Computed values

r²SCAN gives Y₂Pd₅Cu₅ intermetallic [Pmmm, orthorhombic] an Y 4d partial density of states at the Fermi level per eV per Y atom of 0.42, a Pd 4d partial density of states at the Fermi level per eV per Pd atom of 0.11 and a Cu 3d partial density of states at the Fermi level per eV per Cu atom of 0.082. r²SCAN predicts that La₅CS₄ [I4/m, tetragonal] has a La 5d partial density of states at the Fermi level per eV per La atom of 0.61, a La 4f partial density of states at the Fermi level per eV per La atom of 0.12, a C 2p partial density of states at the Fermi level per eV per C atom of 0.12 and a S 3p partial density of states at the Fermi level per eV per S atom of 0.052. r²SCAN predicts that YAg₄Zn₂ intermetallic [I4/mmm, tetragonal] has an Y 4d partial density of states at the Fermi level per eV per Y atom of 1.29, an Ag 4d partial density of states at the Fermi level per eV per Ag atom of 0.047 and a Zn 3d partial density of states at the Fermi level per eV per Zn atom of 0.006. r2SCAN+rVV10 gives Pd₅SbSe₂ [I4/mmm, tetragonal] a Pd 4d partial density of states at the Fermi level per eV per Pd atom of 0.44, a Sb 5s partial density of states at the Fermi level per eV per Sb atom of 0.049, a Sb 5p partial density of states at the Fermi level per eV per Sb atom of 0.46 and a Se 4p partial density of states at the Fermi level per eV per Se atom of 0.71. r²SCAN gives SrAg₂GaSn intermetallic [Imm2, orthorhombic] a Sr 4d partial density of states at the Fermi level per eV per Sr atom of 0.70, an Ag 4d partial density of states at the Fermi level per eV per Ag atom of 0.053, a Ga 4s partial density of states at the Fermi level per eV per Ga atom of 0.051, a Ga 4p partial density of states at the Fermi level per eV per Ga atom of 0.60, a Sn 5s partial density of states at the Fermi level per eV per Sn atom of 0.043 and a Sn 5p partial density of states at the Fermi level per eV per Sn atom of 0.40. r²SCAN predicts that Ta4InSnC2 [P-6m2] has a Ta 5d partial density of states at the Fermi level per eV per Ta atom of 0.61, an In 5s partial density of states at the Fermi level per eV per In atom of 0.027, an In 5p partial density of states at the Fermi level per eV per In atom of 0.13, a Sn 5s partial density of states at the Fermi level per eV per Sn atom of 0.068, a Sn 5p partial density of states at the Fermi level per eV per Sn atom of 0.22 and a C 2p partial density of states at the Fermi level per eV per C atom of 0.086. r²SCAN gives magnesium germanide (Mg₃Ge₂) [P4₃2₁2, tetragonal] a Ge 4s partial density of states at the Fermi level per eV per Ge atom of 0.039 and a Ge 4p partial density of states at the Fermi level per eV per Ge atom of 0.31. r²SCAN gives ScTiCo intermetallic [P-62m, hexagonal] a Sc 3d partial density of states at the Fermi level per eV per Sc atom of 0.85, a Ti 3d partial density of states at the Fermi level per eV per Ti atom of 1.29 and a Co 3d partial density of states at the Fermi level per eV per Co atom of 0.57. r2SCAN+rVV10 gives Cs2SbCl6 [I41/amd] a Sb 5s partial density of states at the Fermi level per eV per Sb atom of 0.73, a Sb 5p partial density of states at the Fermi level per eV per Sb atom of 0.004 and a Cl 3p partial density of states at the Fermi level per eV per Cl atom of 0.28. r²SCAN gives Ta3C2P [P63/mmc] a Ta 5d partial density of states at the Fermi level per eV per Ta atom of 0.51, a C 2p partial density of states at the Fermi level per eV per C atom of 0.13 and a P 3p partial density of states at the Fermi level per eV per P atom of 0.16. r²SCAN gives CaSc(BO₃)₂ [R-3, rhombohedral] a Ca 3d partial density of states at the Fermi level per eV per Ca atom of 0.044, a Sc 3d partial density of states at the Fermi level per eV per Sc atom of 0.14, a B 2p partial density of states at the Fermi level per eV per B atom of 0.014 and an O 2p partial density of states at the Fermi level per eV per O atom of 0.70. r²SCAN gives tantalum cobalt boride (TaCoB₂) [Pnma, orthorhombic] a Ta 5d partial density of states at the Fermi level per eV per Ta atom of 0.37, a Co 3d partial density of states at the Fermi level per eV per Co atom of 0.70 and a B 2p partial density of states at the Fermi level per eV per B atom of 0.088. r2SCAN+rVV10 gives La₅Sn₂Bi₂ intermetallic [Cmce, orthorhombic] a La 5d partial density of states at the Fermi level per eV per La atom of 1.02, a La 4f partial density of states at the Fermi level per eV per La atom of 0.070, a Sn 5s partial density of states at the Fermi level per eV per Sn atom of 0.007, a Sn 5p partial density of states at the Fermi level per eV per Sn atom of 0.10, a Bi 6s partial density of states at the Fermi level per eV per Bi atom of 0.007 and a Bi 6p partial density of states at the Fermi level per eV per Bi atom of 0.080. r²SCAN predicts that MgInGa intermetallic [Amm2, orthorhombic] has an In 5s partial density of states at the Fermi level per eV per In atom of 0.11, an In 5p partial density of states at the Fermi level per eV per In atom of 0.34, a Ga 4s partial density of states at the Fermi level per eV per Ga atom of 0.13 and a Ga 4p partial density of states at the Fermi level per eV per Ga atom of 0.36. r²SCAN predicts that Yb₃Zn₁₁ intermetallic [Immm, orthorhombic] has an Yb 5d partial density of states at the Fermi level per eV per Yb atom of 0.76, an Yb 4f partial density of states at the Fermi level per eV per Yb atom of 0.96 and a Zn 3d partial density of states at the Fermi level per eV per Zn atom of 0.008. r²SCAN gives BaPt₂SbAs [P2₁/m, monoclinic] a Ba 5d partial density of states at the Fermi level per eV per Ba atom of 0.40, a Pt 5d partial density of states at the Fermi level per eV per Pt atom of 0.39, a Sb 5s partial density of states at the Fermi level per eV per Sb atom of 0.036, a Sb 5p partial density of states at the Fermi level per eV per Sb atom of 0.58, an As 4s partial density of states at the Fermi level per eV per As atom of 0.068 and an As 4p partial density of states at the Fermi level per eV per As atom of 0.39. r²SCAN predicts that Ni₂IrGa₃ intermetallic [P4/mmm, tetragonal] has a Ni 3d partial density of states at the Fermi level per eV per Ni atom of 0.49, an Ir 5d partial density of states at the Fermi level per eV per Ir atom of 0.28, a Ga 4s partial density of states at the Fermi level per eV per Ga atom of 0.039 and a Ga 4p partial density of states at the Fermi level per eV per Ga atom of 0.18. r²SCAN gives neodymium iridium boride (NdIr₂B₂) [Fddd, orthorhombic] a Nd 5d partial density of states at the Fermi level per eV per Nd atom of 0.85, an Ir 5d partial density of states at the Fermi level per eV per Ir atom of 0.30 and a B 2p partial density of states at the Fermi level per eV per B atom of 0.18. r²SCAN gives LaHfCu intermetallic [P4/nmm, tetragonal] a La 5d partial density of states at the Fermi level per eV per La atom of 1.23, a La 4f partial density of states at the Fermi level per eV per La atom of 0.13, a Hf 5d partial density of states at the Fermi level per eV per Hf atom of 0.67 and a Cu 3d partial density of states at the Fermi level per eV per Cu atom of 0.10. r2SCAN+rVV10 gives Sn3SeS2 [P-3m1] a Sn 5s partial density of states at the Fermi level per eV per Sn atom of 0.004, a Sn 5p partial density of states at the Fermi level per eV per Sn atom of 0.015, a Se 4p partial density of states at the Fermi level per eV per Se atom of 0.006 and a S 3p partial density of states at the Fermi level per eV per S atom of 0.006. r²SCAN gives Cr₅Rh₆Sn intermetallic [Immm, orthorhombic] a Cr 3d partial density of states at the Fermi level per eV per Cr atom of 0.79, a Rh 4d partial density of states at the Fermi level per eV per Rh atom of 0.63, a Sn 5s partial density of states at the Fermi level per eV per Sn atom of 0.066 and a Sn 5p partial density of states at the Fermi level per eV per Sn atom of 0.30. r2SCAN+rVV10 predicts that potassium sodium uranium sulfide (K₃NaU₂S₆) [C2/m, monoclinic] has a U 6d partial density of states at the Fermi level per eV per U atom of 0.053, a U 5f partial density of states at the Fermi level per eV per U atom of 0.76 and a S 3p partial density of states at the Fermi level per eV per S atom of 0.032. r²SCAN gives NbRh3Zn2 [P4/mmm] a Nb 4d partial density of states at the Fermi level per eV per Nb atom of 0.83, a Rh 4d partial density of states at the Fermi level per eV per Rh atom of 0.46 and a Zn 3d partial density of states at the Fermi level per eV per Zn atom of 0.007. r²SCAN predicts that strontium calcium phosphide (Sr₂Ca₆P) [Fm-3m, cubic] has a Sr 4d partial density of states at the Fermi level per eV per Sr atom of 0.82, a Ca 3d partial density of states at the Fermi level per eV per Ca atom of 0.41 and a P 3p partial density of states at the Fermi level per eV per P atom of 0.13.